Simulation summary

Q: What does DFT (r2SCAN) give for LaRh$_4$B (P6/mmm)?
A: The unscreened Drude plasma frequency ħω_p is 3.94 eV, the smallest principal Drude plasma energy ħω_p is 3.37 eV, the lowest plasmon energy ħω_pl is 9.79 eV, the plasmonic quality factor −ε$_1$/ε$_2$ at 633 nm is 0.09, the solar absorptance α$_s$ (opaque) is 37 % and the visible transmittance T$_{vis}$ at a film thickness of 10 nm is 16 %.

Q: What does DFT (r2SCAN) give for BaLaZn10 (Pmmm)?
A: The unscreened Drude plasma frequency ħω_p is 4.48 eV, the smallest principal Drude plasma energy ħω_p is 3.89 eV, the lowest plasmon energy ħω_pl is 11.27 eV, the plasmonic quality factor −ε$_1$/ε$_2$ at 633 nm is 0.07, the solar absorptance α$_s$ (opaque) is 35 % and the visible transmittance T$_{vis}$ at a film thickness of 10 nm is 15 %.

Task: estimate the DFT (r2SCAN) result for Hf$_2$Ni$_2$Ga (Cmmm).
Answer: unscreened Drude plasma frequency ħω_p 4.71 eV, smallest principal Drude plasma energy ħω_p 3.21 eV, lowest plasmon energy ħω_pl 15.57 eV, solar absorptance α$_s$ (opaque) 41 %, visible transmittance T$_{vis}$ at a film thickness of 10 nm 29 % and hyperbolic bandwidth 0.00 eV

Task: estimate the DFT (r2SCAN) result for Sr$_2$Ag$_4$Zn$_3$In (P$\bar{4}$m2).
Answer: unscreened Drude plasma frequency ħω_p 5.25 eV, smallest principal Drude plasma energy ħω_p 4.39 eV, lowest plasmon energy ħω_pl 8.71 eV, plasmonic quality factor −ε$_1$/ε$_2$ at 633 nm 1.9, solar absorptance α$_s$ (opaque) 21 % and visible transmittance T$_{vis}$ at a film thickness of 10 nm 38 %

Task: estimate the DFT (r2SCAN) result for Y$_4$Pd$_{12}$In (Im$\bar{3}$m).
Answer: unscreened Drude plasma frequency ħω_p 3.07 eV, lowest plasmon energy ħω_pl 9.89 eV, solar absorptance α$_s$ (opaque) 44 %, visible transmittance T$_{vis}$ at a film thickness of 10 nm 20 % and average interband ε₂ between 800 and 2500 nm 32

Task: estimate the DFT (r2SCAN) result for Ta$_2$NbRu (P4/mmm).
Answer: unscreened Drude plasma frequency ħω_p 5.81 eV, smallest principal Drude plasma energy ħω_p 5.76 eV, lowest plasmon energy ħω_pl 15.44 eV, solar absorptance α$_s$ (opaque) 35 %, visible transmittance T$_{vis}$ at a film thickness of 10 nm 11 % and hyperbolic bandwidth 0.00 eV

Task: estimate the DFT (r2SCAN) result for InTi$_3$S$_6$ (R$\bar{3}$).
Answer: unscreened Drude plasma frequency ħω_p 2.17 eV, smallest principal Drude plasma energy ħω_p 0.72 eV, lowest plasmon energy ħω_pl 0.72 eV, transparency bandwidth above the plasmon resonance 0.11 eV, solar absorptance α$_s$ (opaque) 67 % and visible transmittance T$_{vis}$ at a film thickness of 10 nm 51 %

Task: estimate the DFT (r2SCAN) result for Y$_3$Ni$_2$PdIn$_3$ (P$\bar{6}$2m).
Answer: unscreened Drude plasma frequency ħω_p 3.87 eV, smallest principal Drude plasma energy ħω_p 3.09 eV, lowest plasmon energy ħω_pl 12.59 eV, solar absorptance α$_s$ (opaque) 45 %, visible transmittance T$_{vis}$ at a film thickness of 10 nm 23 % and hyperbolic bandwidth 0.00 eV